DFT results

Compound & Symmetry & System & Method & Remark & Result \\
\hline
hydroxylated (0001) slab of hexagonal La2O3 bearing 10.0 OH per square nanometer of surface & - & reaction O-H* + O-ZrCl3* → (O)2ZrCl2* + HCl (later ligand exchange; following O-H* + ZrCl4 → O-ZrCl3* + HCl; the grafted Zr is bonded to one O and two OH of the surface), slab model with a 1.20 nm² lateral cell & HSE06-D3(BJ)//r2SCAN+rVV10 & r2SCAN+rVV10 missed its lab check on barriers; a lower path may exist; may be largely strain; other bonds change too & forward activation energy 1.85 eV; activation energy of the reverse reaction starting from an intermediate 0.88 eV \\
Na/1T-SnS2 monolayer (single adatom) & - & - & rev-vdW-DF2 & the same calculation in r2SCAN+rVV10 missed its lab check on metal adatoms & adatom adsorption energy E_ads (gas-phase atom as zero, negative if bound) -2.450 eV \\
cubic BN (F-43m) with a 6.25% S fraction on the N sublattice (5.3×10²¹ cm⁻³) & - & neutral dopants arranged periodically, fixed undoped r2SCAN cell, without spin-orbit interaction & r²SCAN & the same calculation in HSE06 missed its lab check & optical mass m_opt of the unperturbed host bands filled to the same electron concentration 0.481 m_0; rigid-band unscreened plasma energy of the pristine host at equal electron density 3.90 eV \\
Mo & Im-3m & ordered alloy with Ta on 1 of 16 Mo sites, neutral Mo15Ta cell of symmetry Pm-3m, in tension along [100], other stresses relaxed & PBEsol & not checked against measurements; earlier instabilities weren't tested & ideal tensile strength (ITS, first local maximum in true stress) 29.9 GPa; engineering strain corresponding to the ideal tensile strength 12.5 % \\
amorphous Ga-Zn mixed oxide with a molar Ga-to-Zn ratio of 1:2 & - & O atom (bonded to 3 Zn; 2.80 Å from the defect) at interstitial H (charge -1; as a hydroxyl; nearest metals Zn at 2.4 Å, Zn at 2.5 Å, Ga at 2.6 Å, Zn at 2.7 Å and Ga at 3.2 Å) & LAK on r2SCAN geometries & such values missed their lab check; a learned potential made the glass; the structure isn't a minimum in HSE06; metals trap two of the electrons, and in HSE06 such forms are almost never as stable as charge +1; includes a lasting rearrangement of the glass & electric quadrupole coupling constant C_Q of the O-17 nucleus 3.93 MHz \\
cubic BP & F-43m & Tl substituting for B at the (111) coherent twin boundary, rotational twin, charge state 0 & r2SCAN (VASP) & - & distance from Tl on the site closest to the fault plane to its nearest P neighbor 2.344 Å; Tl off-site displacement (site nearest the fault plane) 0.03 Å; Bader charge of Tl far from the fault 0.3 e; distance from Tl to its nearest P neighbor in the bulk-like region far from the fault 2.342 Å; off-site shift Δr(Tl) at a site remote from the fault 0.01 Å; relaxation volume far from the fault 23.5 Å3 \\
gas-phase ligand-exchange reaction HfF4 + SiH2I2 → HfF3I + SiH2FI & - & - & transition-state theory with Eckart tunneling on PBE0-D3(BJ)//ωB97X-D3(BJ) & not checked against measurements & log₁₀ of the second-order rate constant (cm³ molecule⁻¹ s⁻¹) in the infinite-pressure limit at 100 °C -19.7; log₁₀ of the second-order rate constant (cm³ molecule⁻¹ s⁻¹) in the infinite-pressure limit at 200 °C -18.6; log₁₀ of the second-order rate constant (cm³ molecule⁻¹ s⁻¹) in the infinite-pressure limit at 300 °C -17.9; log₁₀ of the second-order rate constant (cm³ molecule⁻¹ s⁻¹) in the infinite-pressure limit at 400 °C -17.4 \\
Th diffusion along the Σ11 (113)[1-10] symmetric tilt grain boundary in fcc Ir & - & - & r²SCAN & this method missed its lab check & relative stability of substitutional Th (energy above the lowest-energy Th state there) 1.76 eV; relative energy of the substitutional Th–vacancy pair on Ir sites, referenced to the most stable Th state there 0.00 eV \\
WC & P-6m2 & WC-type structure, under a constant hydrostatic tension of 2 GPa, in tension along [0001], other stresses relaxed, stress and strain counted from the hydrostatic state & RPBE & past the first instability in r2SCAN & σ_true (tension, ε = 12.5%) 74.9 GPa; σ_true (tension, ε = 15%) 83.7 GPa; σ_true (tension, ε = 17.5%) 90.5 GPa; σ_true (tension, ε = 20%) 95.0 GPa; σ_true (tension, ε = 22.5%) 97.5 GPa; σ_true (tension, ε = 25%) 98.7 GPa \\
Pd2Al3 & P-3m1 & interstitial O next to a vacancy of Al, vacancy on the 1a Al site & RPBE & not checked against measurements; a lower pair with a displaced host atom isn't counted; only metastable, as the same atoms are lower as a pair & formation energy above that of the most favorable O site, at the Pd-rich extreme where the formation energy of a native defect falls to zero 2.02 eV; formation energy above that of the most favorable O site, at the Al-rich extreme where the formation energy of a native defect falls to zero 3.09 eV; formation energy above that of the most favorable O site, for chemical potentials at the middle of their allowed range 2.36 eV \\
one V atom on suspended single-layer 1H-MoTe2 with two vertically aligned Te vacancies, one per face & - & - & rev-vdW-DF2 on r2SCAN+rVV10 geometries & not checked against measurements; leaving the opening costs more & penetration barrier through the sheet from the landing site 0.92 eV \\
wurtzite AlN & P6_3mc & Zn–vacancy defect pair (Zn_Al–V_Al), energetically preferred configuration in each charge state & HSE06 & the spin is unsure; its two charges lie on unlike sites or axes; not checked against measurements & charge-state transition level (-/0) referenced to the VBM 1.52 eV; pressure dependence of the (0/-1) level above EV, d(ET − EV)/dP -11 meV/GPa; pressure coefficient of EC − ε(0/-1) 55 meV/GPa \\
O diffusion along the coincidence interface of Ir(111) with two sheets of graphene & - & 13:16 interface supercell, layers twisted by 13.9°, graphene lattice strained -0.5% and -0.5% & r2SCAN+rVV10 & the same calculation in r2SCAN missed its lab check; an idealized interface & relative stability of substitutional O (energy above the lowest-energy O state there) 1.41 eV; relative energy of interstitial O, referenced to the most stable O state there 0.00 eV \\
amorphous Ga-Zn oxide (Ga:Zn = 1:5) & - & O atom (bonded to 1 Ga and 3 Zn at 1.84 to 2.07 Å), defect-free, quenched sample 4 & LAK on r2SCAN geometries & such values missed their lab check; a learned potential made the glass & electric quadrupole coupling constant C_Q of the O-17 nucleus 2.78 MHz \\
interstitial Nb in amorphous Ti42Si8N50 & - & initially placed in the largest voids and relaxed, averaged over sites & RPBE on r2SCAN geometries & the same calculation in r2SCAN missed its lab check; a learned potential made the glass; some hops end in hardly any well; single hops understate the barrier to diffusion & activation energy of the lowest-barrier elementary jump 1.34 eV; solution energy at the transition state of the lowest-barrier hop (bulk Nb reference) 1.27 eV \\
amorphous ZrSiO4 & - & one N2 molecule & PBE0-D3(BJ) on r2SCAN+rVV10 geometries & not checked against measurements; a learned potential made the glass & insertion energy at the most favorable site (from the gas phase, negative when bound, median across 5 cells) 0.20 eV \\
amorphous indium gallium zinc oxide with an atomic ratio of In:Ga:Zn = 3:1:1 & - & O atom (bonded to 2 In and 1 Zn; 3.44 Å from the defect) at interstitial H (charge +1; as a hydroxyl; nearest metals Ga at 2.4 Å, In at 2.6 Å, In at 2.7 Å, Zn at 2.8 Å and In at 3.0 Å) & LAK on r2SCAN geometries & such values missed their lab check; a learned potential made the glass & electric quadrupole coupling constant C_Q of the O-17 nucleus 5.11 MHz \\
extra Tl atom in fluorosilicate glass (SiOF) with 7% F & - & q = +1, average of the lowest-energy sites of the cells & r²SCAN & this method missed its lab check; the glass is a bond-switching model & dNN of Tl 2.81 Å \\
reaction Ru(hfac)2(CO)2* → Ru(CF3C(O)CC(CF3)O)(hfac)(CO)2* + H* on Ru(0001) precovered with 5.0 H per nm² & - & 1.59 nm² cell, hfac: hexafluoroacetylacetonate & harmonic transition-state theory on optB88-vdW//rev-vdW-DF2 & the same calculation in rev-vdW-DF2 missed its lab check on clean surfaces' barriers; the search may have missed a lower arrangement of the layer; any barrier to entering the layer is left out; may be too fast, as any rise to the separated fragments isn't counted & log10 of the reactive uptake coefficient at 300 °C, excluding site blocking by the layer 0.0 \\
Na-for-Zr substitution in amorphous Ni50Zr50 & - & averaged over sites & r²SCAN & not checked against measurements; a learned potential made the glass; only 1 site gave a value; sites were chosen for an easy hop of the host's atom & dopant–vacancy pair binding energy, adjacent Zr vacancy, positive if attractive 0.14 eV; ΔE‡ for the hop into a neighboring Zr vacancy 0.08 eV \\
amorphous indium gallium zinc oxide with an atomic ratio of In:Ga:Zn = 2:1:2 & - & O atom (bonded to 2 In and 2 Zn at 1.94 to 2.17 Å), no defects, quench #5 & r2SCAN with semicore states & such values missed their lab check; a learned potential made the glass & electric quadrupole coupling constant C_Q of the O-17 nucleus -1.88 MHz \\
H diffusion in bulk fcc Cu & - & - & PBEsol & the same calculation in r2SCAN missed its lab check & relative stability of substitutional H (energy above the lowest-energy H state there) 1.08 eV; relative energy of interstitial H, referenced to the most stable H state there 0.00 eV \\
MoC & P-6m2 & W on Mo's site, rich limits set by the pure elements or spontaneous vacancies, ignoring other compounds & RPBE on r2SCAN geometries & not checked against measurements & defect formation energy of dissolved W, Mo-rich chemical potentials, bulk W reference -0.03 eV; defect formation energy of dissolved W, C-rich chemical potentials, bulk W reference -0.40 eV \\
Zn segregated at the Σ3 (112)[1-10] symmetric tilt grain boundary in fcc Rh & - & 1 solute atom per 0.71 nm² & r²SCAN & only its sign was checked against measurements & change in Griffith work of interfacial separation per solute atom (Rice-Wang, negative if embrittling), solute kept at the site where cleavage finds it -0.45 eV; change in work of separation per unit area (solute left in its as-cleaved position) -0.10 J m-2 \\